DFT results

At the r²SCAN level, Ta impurity at the Sigma 11 (113) symmetric tilt boundary about [11̄0] in fcc Ir (one Ir atom replaced by solute per 0.86 nm² of GB, 1.3 Å from the boundary plane) (remark: this method missed its lab check) shows a ΔE_seg (bulk Ir substitutional reference, negative = exothermic segregation) of 0.03 eV. At the r²SCAN level, Ti segregant at the O-terminated Ir(111)/SiO₂(0001) coincidence interface (SiO₂ as α-quartz) (substituting for Ir 0.8 Å from the interface plane, towards the SiO2, one solute atom per 0.83 nm², matched at 13:4 surface cells, rotated by 13.9°, SiO2 strained by -0.4% and -0.4%) (remark: not checked against measurements; an idealized interface, with no sites tried inside the SiO2; the partner has distorted; the solute relaxes over 1 Å off that site) shows a ΔE_seg (bulk Ir substitutional reference, negative = exothermic segregation) of -1.82 eV. According to r²SCAN, phosphorus at the coincidence-lattice interface of iridium (111) with the (0001) face of β-phase Si₃N₄ (substitutional at the Ir site under greatest compression, 1.60 nm² per solute, 25:3 supercell matching, rotation 30°, in-plane strain in Si₃N₄ of 3.2% and 3.2%) (remark: not checked against measurements; an idealized interface, with no sites tried inside the Si3N4) has a ΔE_seg (bulk Ir substitutional reference, negative = exothermic segregation) of -1.65 eV. According to r²SCAN, Co at the Ir/TiN coincidence phase boundary with (111) planes facing each other and Ti-terminated TiN (solute substitution for Ir at a distance of 1.2 Å from the interface plane, one solute per 1.02 nm², 16:13 surface-cell coincidence, 13.9° rotation, strain on TiN 0.8% and 0.8%) (remark: not checked against measurements; an idealized interface, with no sites tried inside the TiN) has a ΔE_seg (bulk Ir substitutional reference, negative = exothermic segregation) of 0.12 eV.